Calculated properties

Formula	Space group	Method	Result
orthorhombic InS$_3$Sb	No. 36	r2SCAN+D3(BJ)	volume 23.7 Å³/atom
tetragonal Co$_2$NiPd$_2$	No. 107	DFT-PBEsol	lowest optical phonon at the zone centre (negative if imaginary) 106.9 cm⁻¹